Formula & Symmetry & System & Functional & Remark & Result & measured \\
\hline
TaSi2 (tantalum disilicide) & P6422 & (11-21) facet, outer planes as cut: Si/TaSi/TaSi2/TaSi at depths of 0.0/0.1/0.4/0.8 Å & rev-vdW-DF2 & not checked against measurements & electron work function 4.59 eV & TaSi2 (P6222): work function = 4.71 eV (298 K) \\
amorphous HfO2 with 6.7×10¹⁴ OH/cm² & - & reaction O-H* + RuCpEt(CO)2 → O-RuEt(CO)2* + CpH (RuCpEt(CO)2 = dicarbonyl(cyclopentadienyl)(ethyl)ruthenium), 1.19 nm² cell, gas at 10 Pa & transition-state theory on ωB97M-V//r²SCAN+rVV10 & r2SCAN+rVV10 missed its lab check on sticking probabilities; a higher saddle may lie on the way; one patch of a glass that a learned potential made & log10 of the net rate per site in s⁻¹ at 150 °C, ignoring competing reactions -9.4; log10 of the net rate per site in s⁻¹ at 250 °C, ignoring competing reactions -8.0; log10 of the net rate per site in s⁻¹ at 350 °C, ignoring competing reactions -7.0; log10 of the net rate per site in s⁻¹ at 450 °C, ignoring competing reactions -6.3 & - \\